TiGeSi (Fdd2), (100) surface, 7.3 Å film by DFT (PBEsol) => mean nearest-neighbour (NN) spacing 2.513 Å, z_max − z_min of the slab's atomic positions 6.263 Å, minimum interatomic distance 2.487 Å
NbTiCN (P4/mmm), neutral Ti monovacancy (VTi), 32-atom simulation cell by DFT (PBEsol) => N(E) within ~0.4 eV of E_F 0.374 states/eV per atom
Au5Sb (R32), neutral Au monovacancy (VAu) (next to 9 Au and 3 Sb), 24-atom supercell, Sb-rich conditions by DFT (PBEsol) => defect formation enthalpy ΔH_f 0.17 eV
MnS (manganese sulfide) (I-4m2), Ga substituting for Mn (GaMn), site fraction 1/16 by DFT (PBE) => net magnetic moment of the simulation cell (spin only) 4 Bohr magnetons, largest single-site spin moment (m_max) 3.844 Bohr magnetons
InSc3N4 (C2/m) by hybrid DFT (HSE06) => calculated E_g 2.06 eV
SnTiSe4 (P2/m) by PBE+D3(BJ) => average volume per atom 23.4 Å³ per atom
c-boron nitride, (110) facet, 9.0 Å thick layer by DFT (PBEsol) => electron affinity χ 4.48 eV; vs lab value: BN (cubic, F-43m): electron affinity -0.3 eV
Cu, (111) film, about 10 Å thick, with Ni for the outermost Cu by DFT (PBE) => mean nearest-neighbour (NN) spacing 2.519 Å, thickness between the outermost atoms 8.286 Å, nearest-neighbour separation between a substitutional atom and the host film 2.508 Å
Ni3Y2LuSb3 (P3m1), (11-20) facet, 9.0 Å thick layer by hybrid DFT (HSE06) => calculated E_g 0.48 eV
Fe2BaS4 (I4/m) by PET-OMat-S (machine-learned potential) => ΔH_f -0.89 eV/atom
Fe2SeTe (P-6m2) by SevenNet-l3i5 (machine-learned potential) => average volume per atom 16.9 Å³ per atom
MoTaS2Se2 (P3m1), P substituting for Se (PSe) (next to 3 Mo), site fraction 1/8 by optB88-vdW => N(E) within ~0.4 eV of E_F 0.476 states/eV per atom
SnGeO4 (Cmmm), (100) facet, 12.9 Å thick layer by DFT (PBEsol) => electron affinity χ 7.17 eV
WHfO5 (Pmma), Nb substituting for W (NbW), site fraction 1/4 by PET-OMAD-S (machine-learned potential) => energy of substitution -0.29 eV
AlN (aluminum nitride), (10-10) facet, 8.1 Å thick layer by TPSS (remark: doubtful: it includes the strain energy of another functional's geometry) => surface formation energy 2.25 J/m^2
Al2GaAs3 (Imm2) by DFT (r2SCAN) => unit cell dimension a 4.014 Å, b 12.04 Å, unit cell dimension c 5.671 Å, ρ 4.223 g/cm3, mean nearest-neighbour (NN) spacing 2.456 Å, minimum interatomic distance 2.455 Å
Cu3InO2 (R-3m), (0001) facet, 13.0 Å thick layer by DFT (PBE) => electron affinity χ 3.93 eV
PdNa2C2 (P-3m1), (11-20) facet, 6.7 Å thick layer by DFT (PBE) (remark: doubtful: it includes the strain energy of another functional's geometry) => surface formation energy 0.44 J/m^2
SbAs (R3m), neutral C interstitial, 32-atom cell, As-rich by DFT (LDA) => defect formation enthalpy ΔH_f 3.79 eV
CoAl (cobalt aluminide) (P2_13), neutral antisite Al on the Co sublattice (AlCo), 32-atom supercell, Al-rich conditions by DFT (r2SCAN) (remark: doubtful: it includes the strain energy of another functional's geometry) => defect formation enthalpy ΔH_f -1.23 eV
KO (P-62m) by DFT (PBE) => ρ 2.417 g/cm3, mean nearest-neighbour (NN) spacing 2.109 Å, unit cell dimension a 7.143 Å, unit cell dimension c 5.141 Å, average distance between each O atom and its closest neighbour 1.539 Å; vs lab value: KO (Cmce): density 2.4 g/cm³
Bi2Ca (Cmcm), (110) facet, 9.1 Å thick layer by DFT (PBEsol) => N(E) within ~0.2 eV of E_F 0.406 states/eV per atom
B2NP (R3m), (11-20) facet, 5.8 Å thick layer by hybrid DFT (HSE06) => calculated smallest valence-to-conduction band gap at the same k-point 2.077 eV
MoSeTe (C2/m) by rev-vdW-DF2 => electron effective mass 0.56 m₀